We ran r²SCAN on Ti2TaAl3 in Cmmm and found that its Ti 3d PDOS per atom integrated over occupied states is 3.0, its normalized first moment of the occupied Ti 3d projected density of states about EF is -1.50 eV, its Ta 5d PDOS per atom integrated over occupied states is 4.2, its normalized first moment of the occupied Ta 5d projected density of states about EF is -2.11 eV, its Al 3p PDOS per atom integrated over occupied states is 2.4 and its normalized first moment of the occupied Al 3p projected density of states about EF is -3.24 eV.

We ran r²SCAN on YScNi2Sb2 in Pm and found that its theoretical electronic band gap is 0.36 eV.

We ran r²SCAN on LaYPtZn in Amm2 (remark: metallic, and in good metals electrons carry most of the heat) and found that its electronic heat conductivity λe at 300 K by the Wiedemann–Franz–Lorenz law is 12 W/mK, its bulk-to-shear modulus ratio is 3.65, its speed of longitudinal sound waves is 3.45 km s⁻¹, its shear-wave speed cs is 1.55 km s⁻¹, its average acoustic velocity is 1.75 km s⁻¹, its ΘD is 179 K and its κ_min is 0.43 W/mK.

When Sc5Mg2Pd2Ag in P4/mbm is calculated with r²SCAN, the average net Bader charge per Sc atom is 1.36 e, the average net Bader charge per Mg atom is 0.61 e, the average net Bader charge per Pd atom is -2.89 e and the average net Bader charge per Ag atom is -2.26 e.

When Ni6GaSi in P4/mmm is calculated with r²SCAN, the ρ × λ (worst axis) is 18.0 ×10⁻¹⁶ Ω m² and the spin polarization P of the electric current is -3 %.

When PbAl2Se2S2 in Cccm is calculated with r2SCAN+rVV10, the formation energy relative to the convex hull is 17 meV per atom, the cohesive energy is 4.18 eV atom⁻¹, the crystallographic density Dx is 4.67 g/cm^3 and the heat of formation with spin-orbit effects included is -0.980 eV atom⁻¹.

We ran r2SCAN shifted to the HSE06 gap on Na3UNp2N6 in C2/m and found that its refractive index in the long-wavelength limit is 3.39, its optical dielectric constant is 11.5, its refractive index at a wavelength of 589 nm is 2.25, its optical anisotropy Δn in the long-wavelength limit is 1.882, its double refraction for 589 nm light is 0.341 and its photon energy at which the direct absorption coefficient reaches 1 μm⁻¹ is 0.79 eV.

We ran r2SCAN+rVV10 on C10H8CoN14 in C2/c and found that its H 1s PDOS per atom integrated over occupied states is 0.5 and its hydrogen 1s band centre (filled states only, valence band top at zero) is -7.27 eV.

When HfTa3N6 in P21/m is calculated with r²SCAN, the elastic stiffness C11 is 507 GPa, the elastic stiffness C12 is 158 GPa, the elastic stiffness C13 is 215 GPa, the elastic stiffness C22 is 577 GPa, the elastic stiffness C23 is 174 GPa and the elastic stiffness C33 is 524 GPa.

We ran r2SCAN+rVV10 on Na3Ba2SrAs2P in Amm2 and found that its Ba 5p PDOS per atom integrated over occupied states is 6.0, its barium 5p band centre (filled states only, valence band top at zero) is -13.20 eV, its As 4s PDOS per atom integrated over occupied states is 1.8, its arsenic 4s band centre (filled states only, valence band top at zero) is -9.00 eV, its As 4p PDOS per atom integrated over occupied states is 4.9 and its arsenic 4p band centre (filled states only, valence band top at zero) is -0.99 eV.

When BaReN3 in C2/c is calculated with r2SCAN shifted to the HSE06 gap, the photon energy at which the direct absorption coefficient reaches 1 μm⁻¹ is 2.92 eV, the theoretical absorption onset energy minus bandgap is 0.14 eV, the photon energy at which the direct absorption coefficient reaches 10 μm⁻¹ is 3.02 eV, the direct-transition absorption coefficient α(589 nm) is 0.00 per μm and the theoretical maximum power conversion efficiency of a 0.5 μm thick solar cell from direct absorption is 5.2 %.

When NiRh3Ge4 in Pm is calculated with r²SCAN, the Ge 4p PDOS per atom integrated over occupied states is 2.6 and the normalized first moment of the occupied Ge 4p projected density of states about EF is -3.75 eV.